Simulation summary

## pristine am-InGaZnO₄ surface, surface Zn atom (bonded to 4 O; 1.7 Å below the adsorbate-free surface's top heavy atom) beside reacted ZnEt2 (split into C2H5Zn (on O) and C2H5 (on In)), surface coverage 0.86 nm⁻²
PBEsol ΔSCF on r2SCAN+rVV10 geometries results
remark: its lab check passed, but had no case like this; one small patch, and a learned potential made the glass; other products may be lower
Zn 2p3/2 core-level shift with respect to the substrate line: 0.40 eV